{"compound": "InNiPdMg", "space_group": "F-43m", "method": "rSCAN", "V/N [A^3/atom]": 15.5}
{"compound": "Mg2Ge2P3As", "space_group": "Amm2", "system": "P1 order with 50% unlike pairs", "method": "r2SCAN", "V/N [A^3/atom]": 23.1}
{"compound": "Ag4Zn2SnSiO8", "space_group": "P1", "system": "-2.4% biaxial strain in the (100) plane", "method": "r2SCAN", "V/N [A^3/atom]": 13.7}
{"compound": "AuNiZrSi2", "space_group": "I-4m2", "method": "HSE06", "V/N [A^3/atom]": 15.2}